Calculated properties

Crystal; Symmetry; Case; Functional; Remark; Electron affinity [eV]
LiC2HO2; P-1; (010)-oriented surface, film thickness 14.1 Å; DFT-LDA; -; 3.61
LaAgOSe; P4/nmm; (100) surface, 8.2 Å film; vdW-DF2; -; 3.44
InGaPAs; Pmm2; (100)-oriented surface, film thickness 10.1 Å; LAK; -; 3.95
Rb2MgCdF6; Fm-3m; (110)-oriented surface, film thickness 6.0 Å; HSE12s; -; 2.93
Mg2Cd3S3Se2; R3m; (11-20)-oriented surface, film thickness 6.2 Å; GGA-PBEsol; -; 3.81
hafnium(IV) telluride; R-3m; two-dimensional structure, 1 layer thick; HSE12; doubtful; 4.59
RhTaO4; P2/c; (001)-oriented surface, film thickness 10.2 Å; HSE12s; -; 4.96
InGa2B2P5; R3m; (11-20)-oriented surface, film thickness 7.3 Å; DFT-LDA; -; 4.64
FrZnBi; P-6m2; (11-20)-oriented surface, film thickness 11.7 Å; GGA-PBEsol; -; 3.06
MgZnSi2O6; C2/c; (001)-oriented surface, film thickness 9.9 Å; r2SCAN meta-GGA; -; 3.74
Pb3SnO6; R-3; (11-20) surface, 11.9 Å film; HSE06 hybrid DFT; -; 3.80
ordered GaTe0.5Se0.5; P3m1; two-dimensional structure, 3-layer stack; rev-vdW-DF2; doubtful; 4.19
CdSnSeTe; R3m; two-dimensional structure, 1 layer thick; r2SCAN+D3(BJ); doubtful; 4.47
SnSi3; Pmmn; (100) surface, 6.0 Å film, hydrogen-capped; HISS+SOC; -; 2.99
CaRuAsF; P4/nmm; (100)-oriented surface, film thickness 4.0 Å; GGA-PBEsol; -; 4.01
TiSn4S9Se; Cm; two-dimensional structure, 2-layer stack; vdW-DF-cx; -; 5.93